DFT-r2SCAN gives PdRh₂Si₃ (P2₁/c) a decomposition energy ΔEd (compound minus competing phases) of -9 meV per atom, a cohesive energy of the solid of 5.59 eV per atom and an electronic density of states at the Fermi level N(EF) of 0.17 per eV per atom.

r²SCAN+U predicts that Ti₂ZrO₅ (P2/c) has a V/N of 11.3 Å^3/atom.

DFT-r2SCAN predicts that tristrontium aluminate (I4/mmm) has a bulk modulus B0 of 134 GPa.

DFT-HSE06 predicts that CdCr2SeS3 (Imm2) has a computed band gap of 1.74 eV.

r²SCAN+rVV10 predicts that SnGaBi₂Te₆ (P-1) has a computed band gap of 0.00 eV.

DFT-r2SCAN predicts that Al₂NiMgO₆ (R-3) has a modulus of elasticity in shear of 136 GPa and a Young's modulus of elasticity of 339 GPa.

r²SCAN+rVV10 gives Cu2CTe3 (C2/m) a ρ of 6.25 g/cm^3, a decomposition energy ΔEd (compound minus competing phases) of 23 meV per atom, a cohesive energy of the solid of 3.94 eV per atom and an electronic density of states at the Fermi level N(EF) of 0.29 per eV per atom.

r²SCAN+U gives CrVO4 (Cc) a net spin moment of 0.50 μB/atom.

DFT-r2SCAN predicts that PtCa₂P₄ (P2₁/c) has an enthalpy of formation of -1.04 eV per atom.

r²SCAN+DMFT at 600 K, paramagnetic gives AlMo₂B₃O₉ (P-3) a maximum root-mean-square z component of the instantaneous local moment in DMFT of 3.02 μB, a largest long-lived local moment along one axis in paramagnetic DMFT of 2.89 μB and a computed energy gap of the paramagnetic state from dynamical mean-field theory of 2.5 eV.

DFT-r2SCAN predicts that a (101)-oriented surface of OsTcSb₄ (P2/m) has a workfunction of 4.28 eV.

derived from diffusion Monte Carlo on cohesion (with LDA's fixed nodes) and from the RPA on formation and cohesion (on r²SCAN's orbitals) predicts that BaAl(BO3)F2 (P63/m) has a RPA underbinding in the cohesive energy of 0.25 eV per atom.

DFT-r2SCAN predicts that Na2Ca2Nb6W3Te3O36 (P-3m1) has a computed minimum direct band gap of 2.18 eV.

DFT-r2SCAN predicts that SnCr₃La (Pmma) has a maximum magnetic moment on an individual atom of 3.08 μB, a saturation magnetic polarisation Js of 0.00 T and an absolute DOS spin polarization at EF of 0.00 %.

r²SCAN+rVV10 gives SnF2 (Pbcn) (no spin) a ρ of 5.28 g/cm^3 and a cohesive energy of the solid of 4.19 eV per atom. In the lab, SnF2 (C2/c) shows a density of 4.85 g/cm³ (293 K) and a cohesive energy of 3.81 eV per atom (heats of formation).

DFT-r2SCAN predicts that Li₄O (P-3m1) has a net spin moment of 0.00 μB/atom.